Relaxed structures from a DFT study of these cases:
- N on O's site with added F near the interface of amorphous SiO2 on amorphous InGaZnO4 (model 2)
- N on O's site near the interface of amorphous SiO2 on amorphous InGaZnO4 (model 2)

They can include metastable forms and reference structures, such as a clean host or a free molecule. Learned potentials proposed many of the starting structures, and made any amorphous part.

A periodic cell (Ga20In20NO149Si35Zn20, charge +5), relaxed in r2SCAN:
245
Lattice="11 0 0 0 11 0 0 0 26.7144" pbc="T T T"
In 8.222 5.604 0.01
O 6.968 1.293 0.086
O 1.274 6.88 0.107
In 10.933 9.015 0.061
O 3.566 9.144 0.066
Zn 10.71 3.411 0.562
O 7.256 3.777 0.603
O 6.578 6.785 0.73
Zn 5.781 0.032 0.834
O 9.57 10.509 0.826
O 6.689 9.365 0.891
Zn 2.816 7.669 1.1
Ga 2.516 10.528 1.085
O 9.921 7.897 1.514
Zn 2.42 2.552 1.677
Zn 0.006 6.272 1.676
O 4.168 0.07 1.796
O 3.844 6.298 1.803
O 1.56 9.081 1.799
O 1.052 4.172 1.93
O 9.762 2.456 2.014
O 9.105 5.389 1.99
O 1.482 0.873 2.148
Zn 10.447 0.61 2.185
In 8.436 9.23 2.203
In 5.659 6.689 2.639
In 7.99 3.461 2.667
O 3.512 3.309 3.008
In 2.795 5.241 3.237
O 6.624 2.056 3.336
O 1.106 6.708 3.357
O 7.391 7.743 3.361
Ga 4.549 10.277 3.459
O 8.986 10.83 3.455
In 0.101 3.324 3.599
O 6.833 5.141 3.64
Ga 8.503 6.188 3.575
Ga 1.636 8.523 3.604
O 3.54 8.751 3.812
O 6.34 10.204 3.828
Zn 4.856 2.436 4.026
Zn 1.917 0.694 4.12
O 9.339 4.084 4.333
Ga 7.365 0.707 4.365
O 3.822 0.661 4.465
O 4.481 6.273 4.516
O 0.899 9.93 4.548
O 0.485 1.754 4.818
Zn 10.167 0.138 5.029
O 1.734 4.559 5.039
O 9.394 6.855 5.047
Zn 6.857 8.69 5.193
Ga 5.923 5.245 5.379
O 8.683 1.339 5.54
In 0.379 6.201 5.458
Ga 3.782 7.74 5.584
O 4.79 3.72 5.728
O 1.816 7.758 5.712
O 6.2 1.078 6.121
O 6.742 6.835 6.143
Ga 2.957 3.714 6.183
O 5.076 8.988 6.189
In 9.232 3.159 6.34
O 8.248 9.599 6.267
In 4.407 0.099 6.44
O 7.408 4.396 6.43
Ga 1.096 9.46 6.435
Ga 8.454 6.04 6.56
O 2.717 1.927 6.673
O 10.139 5.109 6.825
O 10.977 10.94 6.817
O 2.69 10.063 7.136
Zn 7.832 0.355 7.16
Ga 0.986 1.38 7.246
Zn 6.241 2.855 7.168
O 3.967 6.647 7.179
O 10.83 2.724 7.717
O 10.934 8.57 7.71
Ga 9.086 8.822 7.668
Zn 5.655 7.474 7.756
O 2.575 4.232 7.955
O 7.97 2.131 8.065
O 8.728 7.043 8.157
Zn 0.361 4.445 8.299
Ga 2.81 6.058 8.406
O 4.608 0.69 8.56
Zn 3.278 2.35 8.644
O 0.991 6.221 8.657
O 1.668 1.019 9.04
O 5.466 3.271 8.952
O 8.245 9.879 8.969
O 6.41 6.069 9.109
In 3.406 10.059 9.085
Ga 0.705 7.942 9.258
O 5.09 8.557 9.392
O 2.527 8.153 9.519
Ga 8.159 6.091 9.645
Ga 8.493 2.592 9.725
Ga 5.429 4.795 9.945
O 8.959 4.429 10.071
O 9.871 1.464 10.246
O 3.684 5.707 10.166
Zn 9.582 10.58 10.195
In 5.333 1.574 10.349
Ga 0.675 1.849 10.309
In 6.87 9.066 10.47
O 3.541 2.706 10.629
O 0.838 3.692 10.63
O 10.978 9.028 10.679
Ga 3.997 7.629 10.763
Ga 2.649 4.229 11.022
O 7.293 2.22 11.13
O 8.162 7.237 11.103
O 3.376 10.589 11.091
O 1.133 6.155 11.173
O 5.943 10.832 11.352
Zn 10.129 4.335 11.611
O 5.873 4.889 11.738
O 8.48 9.932 11.723
In 1.557 10.068 11.825
O 0.962 1.123 12.012
O 5.57 8.051 11.951
N 0.724 6.435 12.274
O 3.001 8.195 12.273
In 9.589 8.357 12.411
O 10.469 6.244 12.468
In 7.455 0.546 12.644
Zn 6.879 3.513 12.638
O 2.456 4.376 12.82
In 6.792 6.491 12.784
In 4.476 9.83 12.798
In 1.149 2.572 13.414
O 10.356 3.659 13.47
O 8.092 4.798 13.497
O 0.471 8.963 13.499
O 6.123 2.074 13.613
Zn 1.856 7.425 13.573
O 9.083 0.833 13.794
O 2.543 10.447 13.81
O 8.33 7.537 13.867
O 5.835 10.638 14.164
O 5.25 6.26 14.383
In 3.486 5.006 14.458
Si 9.202 4.2 14.563
Si 1.26 9.949 14.646
Si 5.697 1.114 14.862
O 0.259 0.148 15.009
O 2.182 3.161 15.035
Si 9.609 0.084 15.096
O 2.288 6.58 15.241
O 9.05 9.563 15.168
O 4.175 1.418 15.318
O 8.435 3.068 15.403
Si 8.283 8.165 15.384
O 9.888 5.153 15.696
Si 5.388 7.238 15.725
O 6.698 8.147 15.716
O 4.147 8.287 15.742
O 1.605 9.02 15.911
Si 3.264 2.513 16.038
O 6.659 1.319 16.139
O 4.182 3.928 16.215
Si 2.666 7.851 16.265
O 9.225 0.796 16.474
Si 8.108 1.947 16.532
O 9.005 7.364 16.557
O 5.256 6.21 16.965
Si 9.485 5.921 17.109
O 2.571 1.966 17.317
Si 4.831 4.758 17.527
O 2.666 7.52 17.802
O 8.305 5.153 17.9
O 8.198 2.526 18.02
O 6.057 3.894 18.01
O 10.656 6.177 18.187
O 0.491 0.734 18.382
Si 7.569 3.889 18.598
O 3.673 4.827 18.614
Si 1.748 1.736 18.676
O 1.222 3.149 19.233
O 9.804 9.686 19.332
Si 2.623 7.875 19.399
Si 10.74 10.993 19.622
O 2.832 1.05 19.656
O 3.063 9.396 19.655
Si 10.878 6.522 19.781
O 1.139 7.52 19.888
O 7.542 3.869 20.199
Si 3.795 5.322 20.178
O 3.647 6.921 20.179
O 9.813 1.062 20.429
O 9.671 7.345 20.49
Si 2.55 10.689 20.49
O 0.121 5.118 20.565
O 0.953 10.556 20.624
Si 1.198 3.909 20.663
O 5.265 5.024 20.683
Si 9.252 8.898 20.683
O 2.649 4.553 20.997
O 7.665 8.934 21.049
Si 6.534 4.351 21.382
O 0.915 2.776 21.787
Si 9.321 0.502 21.873
O 9.796 9.9 21.907
O 3.223 10.86 21.925
O 7.705 0.432 21.997
O 7.279 5.465 22.25
O 5.959 3.121 22.268
O 5.57 9.786 22.29
Si 7.166 9.904 22.273
O 9.969 1.442 23.021
Si 4.384 10.611 22.99
Si 0.401 2.19 23.186
O 9.54 4.883 23.446
O 8.823 7.312 23.422
Si 8.199 5.814 23.512
O 5.019 0.979 23.577
Si 5.385 2.543 23.642
O 7.736 9.605 23.786
O 1.332 1.136 24.034
O 3.987 3.246 24.182
O 3.745 9.773 24.216
O 0.438 3.405 24.256
O 0.871 5.938 24.401
Si 8.813 8.573 24.424
Si 10.712 4.808 24.52
O 6.511 2.825 24.793
O 7.413 5.57 24.879
O 10.241 9.138 24.869
O 3.111 7.271 24.975
Si 3.966 8.618 25.293
O 5.543 8.253 25.392
Si 2.014 6.208 25.504
Si 1.14 1.188 25.639
Si 3.469 3.379 25.696
O 2.762 4.809 25.945
O 8.144 8.048 25.866
O 10.153 4.828 26.082
O 10.696 1.74 26.185
O 2.341 2.246 26.267
O 1.42 10.735 26.307
Si 6.358 2.788 26.398
Zn 8.902 0.965 26.531
Si 6.664 8.131 26.526
O 4.742 3.013 26.693

A periodic cell (Ga20In20NO149Si35Zn20, charge +5), relaxed in r2SCAN:
245
Lattice="11 0 0 0 11 0 0 0 26.7144" pbc="T T T"
Zn 8.761 1.359 0.099
O 4.565 3.202 0.057
O 1.152 6.996 0.149
O 3.605 9.03 0.152
O 6.764 1.459 0.305
In 10.698 9.127 0.312
Zn 10.776 3.449 0.55
O 7.074 3.969 0.625
O 6.544 9.536 0.735
O 6.612 6.913 0.775
Ga 2.569 10.385 0.882
O 9.379 10.687 0.915
Zn 5.639 0.196 1.194
Zn 2.71 7.672 1.238
O 3.797 0.499 1.572
Zn 2.811 2.203 1.603
Zn 0.041 6.098 1.595
O 9.425 2.519 1.665
O 3.828 6.233 1.665
O 1.322 9.27 1.746
O 0.966 4.337 1.919
O 9.108 5.594 1.873
O 9.612 8.192 2.036
Zn 10.284 0.81 2.25
In 8.057 9.663 2.267
O 1.111 1.398 2.508
In 5.58 6.755 2.587
In 8.085 3.765 2.701
O 3.374 3.242 3.088
In 2.766 5.223 3.078
Ga 8.689 6.924 3.132
O 1.08 6.825 3.232
O 3.428 8.799 3.239
O 6.259 10.704 3.244
O 7.151 8.033 3.393
O 6.717 2.424 3.545
O 6.849 5.332 3.518
O 8.972 0.082 3.609
In 0.47 3.18 3.623
Ga 1.555 8.642 3.552
Ga 4.599 10.087 3.832
Zn 4.863 2.491 3.974
Zn 1.87 0.697 4.192
O 9.64 3.863 4.233
O 3.782 0.655 4.447
Ga 7.34 0.937 4.409
O 4.416 6.282 4.437
O 0.825 9.994 4.621
O 1.766 4.623 4.935
O 9.339 6.886 4.876
Zn 10.149 0.113 5.224
O 0.551 1.789 5.224
Ga 5.999 5.237 5.178
In 0.352 6.256 5.23
Zn 6.861 8.55 5.316
O 4.958 9.131 5.446
Ga 3.777 7.651 5.581
O 1.862 7.829 5.573
O 4.838 3.819 5.697
O 8.684 1.251 5.775
O 6.185 1.097 5.997
Ga 3.019 3.924 6.149
O 6.681 6.75 6.15
In 9.373 3.18 6.215
O 7.542 4.354 6.224
O 8.186 9.563 6.263
Ga 8.486 6.034 6.402
In 4.245 0.498 6.529
Ga 1.185 9.478 6.505
O 2.815 2.138 6.74
O 10.232 5.255 6.706
O 0.077 10.94 7.007
Zn 6.298 2.963 7.089
O 2.825 10.055 7.123
Ga 0.97 1.569 7.203
O 3.945 6.823 7.222
Zn 7.62 0.286 7.3
O 10.92 8.417 7.561
Ga 9.071 8.765 7.638
O 10.752 2.862 7.779
O 2.446 4.545 7.827
Zn 5.779 6.849 7.937
O 7.832 2.131 8.081
O 8.611 6.988 8.105
Zn 0.315 4.621 8.259
O 5.112 0.204 8.429
Ga 2.758 6.301 8.574
Zn 3.125 2.849 8.738
O 5.165 3.046 8.689
In 3.879 9.569 8.918
O 8.356 9.917 8.918
O 1.729 1.47 9.023
O 6.581 5.405 9.01
O 5.542 8.326 9.145
O 0.884 6.14 9.249
Ga 0.612 7.946 9.215
O 2.438 8.127 9.271
Ga 8.211 5.926 9.622
Ga 8.38 2.588 9.722
O 3.965 5.85 9.927
Ga 5.273 4.463 9.973
In 5.136 1.319 10.188
O 9.023 4.32 10.171
Zn 9.601 10.659 10.193
O 9.807 1.553 10.319
Ga 0.626 1.932 10.371
In 6.984 8.977 10.413
O 10.986 9.093 10.59
O 3.841 3.112 10.69
O 3.51 10.66 10.776
O 7.08 2.172 11.039
O 0.874 3.673 11.002
O 8.257 7.148 11.04
O 5.979 10.682 11.302
Ga 4.11 6.949 11.392
In 1.696 10.066 11.545
Ga 2.578 3.984 11.685
O 5.87 4.904 11.719
O 8.496 9.897 11.691
Zn 10.022 3.916 11.776
O 0.891 0.963 11.942
O 5.625 7.889 12.006
O 3.005 8.312 12.108
O 10.698 6.062 12.285
In 9.686 8.363 12.303
O 3.003 5.718 12.398
In 7.375 0.513 12.606
Zn 6.72 3.442 12.609
In 4.501 9.795 12.651
In 6.975 6.372 12.773
N 0.542 5.815 13.051
O 2.7 3.307 13.374
O 8.196 4.603 13.397
Zn 1.972 7.284 13.386
O 0.53 8.762 13.365
O 6.097 2.01 13.646
O 10.364 3.349 13.613
O 2.489 10.47 13.607
O 8.997 0.754 13.771
In 1.053 1.984 13.769
O 8.573 7.371 13.8
O 5.751 10.581 14.102
O 5.387 6.109 14.307
In 3.578 4.921 14.352
Si 1.271 9.821 14.445
Si 9.184 3.985 14.595
O 0.208 10.998 14.81
Si 5.609 1.03 14.864
Si 9.558 10.984 15.043
O 9.067 9.453 15.123
O 2.385 6.527 15.152
O 4.106 1.37 15.329
Si 8.385 8.013 15.314
O 8.281 2.968 15.434
O 1.638 2.415 15.639
Si 5.45 7.111 15.62
O 6.794 7.975 15.573
O 4.253 8.212 15.592
O 9.851 4.99 15.695
O 1.715 8.992 15.736
O 6.618 1.109 16.125
Si 2.76 7.814 16.128
Si 3.12 2.321 16.186
O 3.916 3.863 16.176
O 9.234 0.721 16.426
Si 8.03 1.798 16.534
O 9.06 7.241 16.525
O 5.204 6.095 16.852
Si 9.445 5.773 17.101
Si 4.703 4.669 17.444
O 3.067 1.901 17.711
O 2.742 7.586 17.686
O 8.214 5.025 17.832
O 5.939 3.784 17.9
O 8.074 2.385 18.021
O 10.576 6.041 18.208
O 0.676 0.745 18.453
Si 7.439 3.779 18.535
O 3.63 4.866 18.597
Si 1.929 1.746 18.845
O 1.319 3.181 19.259
Si 2.622 7.924 19.277
O 9.804 9.746 19.323
Si 10.803 0.013 19.624
O 3.02 9.454 19.567
Si 10.873 6.523 19.749
O 1.128 7.53 19.707
O 2.811 1.091 20.033
O 7.421 3.804 20.14
Si 3.795 5.402 20.138
O 3.634 6.998 20.107
O 9.882 1.103 20.416
O 9.703 7.395 20.474
O 5.272 5.128 20.63
O 0.158 5.163 20.593
Si 2.526 10.608 20.601
Si 1.25 3.966 20.676
Si 9.272 8.946 20.676
O 0.925 10.459 20.673
O 2.685 4.644 21.016
O 7.692 8.979 21.093
Si 6.514 4.426 21.342
O 0.961 2.837 21.796
Si 9.359 0.571 21.86
O 9.809 9.953 21.912
O 7.744 0.487 22.003
O 7.356 5.566 22.093
O 3.166 10.52 22.052
Si 7.223 9.962 22.326
O 5.929 3.311 22.358
O 5.632 9.848 22.43
O 9.991 1.527 22.996
Si 4.388 10.64 23.07
Si 0.421 2.271 23.187
O 4.869 1.133 23.43
O 9.494 4.892 23.416
Si 8.193 5.872 23.423
O 8.869 7.356 23.448
Si 5.28 2.667 23.671
O 7.833 9.664 23.826
O 1.329 1.209 24.043
O 3.889 3.377 24.216
O 0.461 3.51 24.233
O 0.734 6.08 24.404
O 3.858 9.929 24.43
Si 10.658 4.869 24.505
Si 8.856 8.594 24.483
O 7.325 5.628 24.747
O 6.349 2.847 24.894
O 2.97 7.399 24.943
O 10.278 9.079 25.041
Si 3.969 8.614 25.324
O 5.509 8.13 25.363
Si 1.872 6.353 25.504
Si 1.078 1.276 25.642
Si 3.329 3.526 25.713
O 2.601 4.947 25.933
O 8.13 8.065 25.897
O 10.636 1.827 26.134
O 10.083 4.868 26.056
O 2.249 2.354 26.274
O 1.333 10.843 26.35
Si 6.184 2.907 26.504
Si 6.624 8.217 26.512
In 8.118 5.624 26.609

A periodic cell (Ga20In20NO149Si35Zn20, charge +5), relaxed in r2SCAN:
245
Lattice="11 0 0 0 11 0 0 0 26.7144" pbc="T T T"
O 1.301 6.893 0.086
In 10.932 9.13 0.07
Zn 8.986 1.188 0.178
O 6.995 1.396 0.212
Zn 10.754 3.469 0.52
O 7.221 3.887 0.611
O 6.555 6.833 0.702
Zn 5.835 0.079 0.852
O 6.736 9.41 0.876
Zn 2.852 7.705 1.022
Ga 2.551 10.551 1.049
O 9.677 10.602 0.989
O 9.925 7.933 1.472
Zn 0.024 6.332 1.641
Zn 2.449 2.568 1.674
O 4.22 0.019 1.787
O 3.838 6.345 1.808
O 1.606 9.091 1.783
O 9.645 2.466 1.863
O 1.049 4.199 1.909
O 9.119 5.429 2.002
O 1.601 0.872 2.095
In 8.463 9.265 2.21
Zn 10.513 0.692 2.441
In 7.947 3.49 2.646
In 5.665 6.708 2.623
O 3.502 3.352 3.028
In 2.787 5.282 3.237
O 6.624 2.073 3.394
O 1.099 6.725 3.381
O 7.387 7.77 3.355
Ga 4.539 10.269 3.46
O 8.899 10.817 3.548
In 0.061 3.423 3.564
O 6.823 5.166 3.645
Ga 8.49 6.222 3.573
Ga 1.65 8.535 3.574
O 3.536 8.749 3.851
O 6.301 10.21 3.908
Zn 4.843 2.442 4.014
Zn 1.912 0.677 4.109
O 0.238 1.558 4.323
O 9.29 4.051 4.341
O 3.809 0.666 4.449
Ga 7.344 0.709 4.419
O 4.466 6.269 4.516
O 0.893 9.882 4.582
O 1.654 4.511 5.022
Zn 10.065 0.037 5.133
O 9.383 6.848 5.061
Zn 6.84 8.713 5.217
Ga 5.892 5.243 5.385
In 0.37 6.229 5.499
O 8.64 1.317 5.65
Ga 3.792 7.733 5.605
O 4.758 3.7 5.728
O 1.846 7.723 5.789
Ga 2.914 3.624 6.117
O 6.729 6.85 6.145
O 6.159 1.081 6.206
O 5.047 8.997 6.247
O 8.258 9.601 6.284
In 4.349 0.119 6.441
In 9.175 3.166 6.359
O 2.605 1.847 6.544
O 7.357 4.407 6.455
Ga 1.103 9.424 6.457
Ga 8.422 6.056 6.58
O 10.091 5.124 6.851
O 10.998 10.931 6.851
Zn 7.771 0.358 7.247
Zn 6.201 2.864 7.227
O 4.04 6.597 7.177
O 2.654 10.093 7.198
Ga 0.997 1.337 7.379
O 10.851 2.742 7.633
O 10.905 8.511 7.699
Ga 9.068 8.825 7.7
Zn 5.687 7.452 7.791
O 2.621 4.123 7.916
O 7.938 2.18 8.145
Zn 0.384 4.45 8.232
O 8.672 7.053 8.201
Ga 2.9 5.927 8.358
O 4.55 0.756 8.601
O 1.117 6.195 8.55
Zn 3.307 2.422 8.732
O 5.399 3.269 9.021
O 8.219 9.938 8.967
O 1.712 1.143 9.126
In 3.453 10.044 9.104
O 6.414 6.037 9.19
Ga 0.669 7.888 9.263
O 5.08 8.545 9.407
O 2.447 8.243 9.641
Ga 8.169 6.095 9.719
Ga 8.446 2.648 9.806
Ga 5.409 4.785 10.039
O 8.93 4.438 10.24
O 3.671 5.73 10.15
Zn 9.596 10.678 10.154
O 9.88 1.575 10.296
In 5.266 1.568 10.443
Ga 0.709 1.872 10.447
In 6.856 9.088 10.489
O 10.856 6.422 10.638
O 10.952 9.229 10.576
O 3.577 2.82 10.841
O 0.896 3.703 10.776
Ga 3.961 7.609 10.774
O 8.134 7.3 11.145
O 3.419 10.641 11.108
O 7.249 2.24 11.22
Ga 2.629 4.302 11.212
O 5.944 10.839 11.396
Zn 10.205 4.149 11.743
In 1.602 9.943 11.724
O 8.455 10.031 11.7
O 5.855 4.896 11.837
N 10.763 6.776 11.82
O 0.884 0.942 12.037
O 5.526 8.057 11.974
O 2.92 8.195 12.258
In 9.614 8.565 12.442
In 7.441 0.581 12.693
Zn 6.855 3.522 12.745
O 2.54 5.314 12.707
O 10.822 5.886 12.694
In 6.839 6.525 12.786
In 4.469 9.826 12.812
Zn 1.833 7.097 13.385
O 8.18 4.764 13.528
O 0.517 8.87 13.509
O 10.342 3.408 13.631
O 9.153 0.733 13.826
In 0.783 1.924 13.798
O 6.132 2.061 13.761
O 2.568 10.462 13.807
O 8.405 7.568 13.865
O 5.859 10.593 14.183
In 3.602 5.031 14.396
O 5.381 6.248 14.407
O 2.456 2.965 14.52
Si 9.2 4.099 14.639
Si 1.333 9.833 14.607
O 0.321 0.096 14.981
Si 5.735 1.023 14.968
Si 9.635 0.016 15.164
O 2.323 6.542 15.208
O 9.128 9.507 15.298
Si 8.344 8.098 15.418
O 8.33 3.023 15.46
O 4.257 1.294 15.565
O 4.196 8.24 15.746
O 9.936 5.005 15.774
Si 5.45 7.211 15.755
O 6.768 8.114 15.777
Si 3.241 2.482 15.872
O 1.658 8.995 15.922
O 6.763 1.11 16.207
O 4.118 3.909 16.153
Si 2.698 7.788 16.229
O 9.352 0.832 16.495
O 9.07 7.255 16.546
Si 8.132 1.881 16.596
O 2.201 2.135 17.002
O 5.277 6.149 16.962
Si 9.52 5.825 17.15
Si 4.829 4.692 17.489
O 2.678 7.449 17.767
O 6.062 3.807 17.936
O 8.303 5.095 17.919
O 8.21 2.46 18.078
O 10.678 6.105 18.226
O 0.427 0.745 18.297
Si 1.688 1.755 18.5
Si 7.552 3.834 18.604
O 3.691 4.756 18.593
O 1.238 3.125 19.209
O 2.88 1.001 19.301
O 9.857 9.671 19.32
Si 2.653 7.844 19.353
Si 10.764 0.004 19.587
O 3.104 9.368 19.571
Si 10.918 6.494 19.807
O 1.177 7.5 19.874
Si 3.82 5.291 20.148
O 3.681 6.889 20.127
O 7.525 3.831 20.199
Si 2.632 10.733 20.309
O 9.843 1.063 20.406
O 9.722 7.337 20.504
O 1.04 10.629 20.529
Si 1.232 3.874 20.649
O 0.162 5.092 20.591
O 5.286 5.002 20.659
Si 9.311 8.896 20.681
O 2.683 4.521 20.971
O 7.723 8.936 21.03
Si 6.546 4.348 21.392
O 3.349 10.992 21.718
O 0.969 2.737 21.764
Si 9.367 0.506 21.859
O 9.868 9.91 21.884
O 7.752 0.432 21.969
O 7.295 5.483 22.226
O 5.605 9.805 22.217
Si 7.2 9.909 22.242
O 5.985 3.13 22.294
Si 4.402 10.639 22.879
O 10.006 1.455 22.998
Si 0.435 2.2 23.176
O 9.552 4.894 23.411
O 8.851 7.322 23.418
Si 8.214 5.827 23.496
O 5.026 0.974 23.553
Si 5.402 2.535 23.657
O 7.751 9.603 23.753
O 1.369 1.162 24.031
O 3.716 9.747 24.049
O 4.008 3.249 24.181
O 0.464 3.442 24.214
O 0.883 5.971 24.366
Si 8.827 8.588 24.416
Si 10.726 4.838 24.485
O 6.514 2.8 24.823
O 7.427 5.573 24.861
O 3.137 7.283 24.936
O 10.244 9.159 24.876
Si 3.964 8.66 25.202
O 5.552 8.342 25.357
Si 2.025 6.235 25.472
Si 1.164 1.22 25.636
Si 3.482 3.405 25.69
O 8.141 8.056 25.847
O 2.766 4.832 25.914
O 10.161 4.878 26.048
O 10.749 1.806 26.178
O 2.377 2.263 26.258
O 1.429 10.754 26.278
Si 6.36 2.844 26.428
Si 6.661 8.184 26.504
O 4.743 3.07 26.709
In 8.239 5.675 26.711
O 3.549 9.195 26.682

A periodic cell (Ga20In20NO149Si35Zn20, charge +3), relaxed in r2SCAN:
245
Lattice="11 0 0 0 11 0 0 0 26.7144" pbc="T T T"
O 4.755 3.089 0.003
O 3.546 9.181 0.005
In 8.274 5.709 0.061
O 1.33 6.93 0.095
In 10.971 9.125 0.101
Zn 8.983 1.177 0.236
O 6.988 1.404 0.199
Zn 10.695 3.461 0.6
O 7.227 3.907 0.609
O 6.589 6.867 0.722
Zn 5.863 0.108 0.93
O 6.774 9.437 0.908
O 9.715 10.59 1.019
Zn 2.859 7.704 1.116
Ga 2.555 10.566 1.076
O 9.893 7.888 1.413
Zn 2.365 2.633 1.732
Zn 0.044 6.335 1.688
O 4.224 0.036 1.803
O 9.542 2.424 1.829
O 3.904 6.335 1.817
O 1.595 9.117 1.801
O 0.976 4.178 1.964
O 1.6 0.897 2.09
O 9.126 5.413 2.063
In 8.506 9.254 2.257
Zn 10.507 0.756 2.477
In 7.943 3.492 2.677
In 5.722 6.73 2.653
O 3.415 3.4 3.107
In 2.816 5.369 3.326
O 1.182 6.738 3.275
O 6.585 2.087 3.401
O 7.476 7.741 3.417
Ga 4.546 10.279 3.482
Ga 1.671 8.512 3.616
O 8.907 10.854 3.557
O 6.825 5.159 3.67
Ga 8.556 6.147 3.704
In 0.143 3.568 3.779
O 3.57 8.743 3.795
O 6.325 10.227 3.866
Zn 4.803 2.474 4.041
Zn 1.907 0.696 4.093
O 0.241 1.61 4.308
O 3.803 0.682 4.448
Ga 7.331 0.734 4.438
O 9.274 4.09 4.401
O 4.479 6.298 4.516
O 0.906 9.921 4.555
Zn 10.045 0.097 5.157
O 1.595 4.612 5.176
O 9.442 6.77 5.213
Zn 6.819 8.747 5.238
Ga 5.852 5.237 5.393
Ga 3.843 7.763 5.626
O 8.623 1.378 5.653
O 4.698 3.715 5.725
O 1.902 7.763 5.692
In 0.36 6.298 6.067
O 6.691 6.87 6.123
O 6.147 1.112 6.217
Ga 2.879 3.66 6.217
O 5.02 9.101 6.177
O 8.255 9.684 6.218
Ga 1.099 9.44 6.406
In 4.315 0.166 6.46
In 9.138 3.202 6.455
O 7.261 4.409 6.45
O 2.623 1.848 6.555
Ga 8.326 6.067 6.68
O 10.976 10.911 6.868
Zn 6.19 2.875 7.244
O 9.864 5.098 7.211
O 4.124 6.586 7.158
O 2.614 10.098 7.219
Zn 7.754 0.4 7.274
Ga 1.012 1.307 7.393
O 10.946 2.777 7.505
O 10.874 8.35 7.457
Ga 9.071 8.898 7.623
Zn 5.823 7.228 7.913
O 2.725 4.131 8.022
O 1.123 6.162 8.144
O 7.972 2.225 8.169
O 8.46 7.239 8.194
Ga 2.946 6.014 8.381
Zn 0.395 4.356 8.484
O 4.562 0.623 8.62
Zn 3.334 2.361 8.752
O 8.225 10.01 8.916
O 5.394 3.177 9.046
O 1.725 1.188 9.114
Ga 0.648 7.826 9.148
In 3.497 9.844 9.06
O 6.633 5.847 9.18
O 2.547 7.886 9.424
O 5.149 8.408 9.416
Ga 8.499 2.648 9.849
Ga 8.435 6.152 9.763
Ga 5.529 4.715 10.032
O 3.771 5.637 10.136
O 0.26 9.492 10.07
Zn 9.681 10.636 10.086
O 10.47 6.686 10.178
O 9.922 1.549 10.266
O 8.986 4.401 10.306
In 5.285 1.469 10.436
Ga 0.73 1.88 10.45
In 6.886 9.053 10.476
O 0.944 3.78 10.556
Ga 3.946 7.51 10.826
O 3.56 2.632 10.87
O 3.402 10.429 11.047
Ga 2.738 4.205 11.11
O 7.27 2.165 11.207
O 7.966 7.267 11.201
N 10.931 7.215 11.429
O 5.954 10.756 11.421
Zn 10.368 4.461 11.704
In 1.526 9.878 11.682
O 8.552 9.967 11.666
O 5.813 4.801 11.861
O 0.963 0.984 12.039
O 5.451 8.002 12.017
O 2.822 8.084 12.23
O 10.914 6.136 12.449
In 9.504 8.335 12.477
O 2.61 5.129 12.638
In 7.503 0.504 12.659
Zn 6.905 3.46 12.713
In 6.754 6.456 12.803
In 4.423 9.744 12.826
Zn 1.628 6.835 13.105
O 0.398 9.048 13.405
O 10.369 3.548 13.601
O 8.097 4.771 13.567
O 6.196 1.99 13.726
O 9.199 0.775 13.83
In 0.676 1.949 13.782
O 2.59 10.414 13.805
O 8.259 7.54 13.955
O 5.849 10.537 14.189
In 3.578 5.016 14.367
O 2.383 2.925 14.549
O 5.359 6.221 14.457
Si 1.295 9.831 14.537
Si 9.194 4.159 14.613
Si 5.756 0.984 14.934
O 0.337 0.116 15.02
O 2.242 6.485 15.088
Si 9.651 0.014 15.163
O 9.04 9.538 15.29
O 4.281 1.302 15.524
O 8.412 3.027 15.46
Si 8.242 8.139 15.472
O 4.101 8.2 15.714
Si 3.231 2.454 15.848
O 9.876 5.104 15.756
Si 5.38 7.21 15.782
O 1.541 8.923 15.83
O 6.675 8.147 15.88
O 4.094 3.897 16.134
Si 2.583 7.719 16.113
O 6.781 1.119 16.182
O 9.358 0.819 16.507
Si 8.152 1.886 16.575
O 8.994 7.329 16.62
O 2.266 2.107 17.044
O 5.205 6.154 17.001
Si 9.463 5.878 17.148
Si 4.795 4.668 17.468
O 2.557 7.398 17.673
O 6.047 3.799 17.904
O 8.268 5.115 17.923
O 8.203 2.471 18.064
O 10.633 6.119 18.225
O 0.452 0.743 18.313
Si 1.719 1.748 18.522
Si 7.527 3.838 18.586
O 3.689 4.68 18.609
O 1.258 3.116 19.231
Si 2.613 7.821 19.245
O 2.892 0.991 19.348
O 9.852 9.679 19.327
O 3.063 9.35 19.467
Si 10.775 0.002 19.591
Si 10.899 6.491 19.8
O 1.17 7.482 19.859
O 3.679 6.892 20.005
Si 3.816 5.299 20.127
O 7.479 3.842 20.185
Si 2.633 10.682 20.292
O 9.869 1.071 20.413
O 9.723 7.346 20.519
O 1.043 10.594 20.531
O 0.141 5.084 20.578
Si 1.232 3.885 20.659
O 5.273 5.061 20.697
Si 9.317 8.906 20.694
O 2.668 4.571 20.977
O 7.732 8.951 21.05
Si 6.531 4.366 21.402
O 3.359 10.877 21.705
O 0.984 2.757 21.786
Si 9.386 0.521 21.866
O 9.881 9.924 21.89
O 7.768 0.45 21.964
O 5.951 3.147 22.291
O 7.314 5.461 22.257
O 5.635 9.801 22.267
Si 7.228 9.928 22.269
Si 4.405 10.621 22.898
O 10.02 1.473 23.002
Si 0.448 2.219 23.202
O 9.581 4.928 23.441
O 8.83 7.345 23.418
O 4.991 0.996 23.517
Si 8.228 5.836 23.53
Si 5.379 2.551 23.663
O 7.806 9.649 23.77
O 1.377 1.18 24.052
O 3.731 9.757 24.089
O 3.994 3.264 24.2
O 0.473 3.46 24.232
O 0.905 5.983 24.395
Si 8.855 8.602 24.435
Si 10.744 4.855 24.53
O 6.502 2.807 24.817
O 7.467 5.587 24.905
O 3.171 7.287 24.931
O 10.287 9.132 24.889
Si 3.977 8.667 25.246
O 5.572 8.376 25.388
Si 2.051 6.261 25.498
Si 1.172 1.24 25.666
Si 3.484 3.422 25.72
O 8.15 8.09 25.849
O 2.784 4.855 25.941
O 10.178 4.886 26.084
O 10.754 1.817 26.196
O 2.377 2.291 26.277
O 1.459 10.77 26.281
Si 6.371 2.862 26.432
Si 6.686 8.221 26.533
